According to HSE06 on r2SCAN geometries, an In atom (neighbours O at 2.06, 2.10, 2.15 and 2.16 Å; nearest metal Zn at 2.91 Å; 1.86 Å from the defect) at an O vacancy holding one H (charge 0; as H on metal; the missing O was bonded to 1 In and 2 Zn; nearest metals Zn at 1.8 Å, In at 1.9 Å, Zn at 2.1 Å, Zn at 2.5 Å and Zn at 3.2 Å) in underdense amorphous InGaZnO4 of density 5.24 g/cm³ (remark: not checked against measurements; a learned potential made the glass; this method's Ga and In couplings were 30 to 70% too small in two measured radicals; the isotropic part lacks core polarization; this form is never the stable one in HSE06) has a Fermi contact term for ¹¹⁵In of 1049 MHz, a ¹¹⁵In HFCC (smallest-magnitude principal component) of 993 MHz, a ¹¹⁵In hyperfine interaction along the principal axis of second-strongest coupling of 1000 MHz and a principal hyperfine parameter A_ii of ¹¹⁵In (largest in magnitude) of 1155 MHz.